Calculated properties

Mo3Rh4Ni in Cmm2 by LDA (remark: doubtful: it includes the strain energy of another functional's geometry) => formation energy -0.06 eV per atom
Ca5Ga4Sn in No. 123 by vdW-DF3-opt1 (remark: doubtful: it includes the strain energy of another functional's geometry) => formation energy -0.54 eV per atom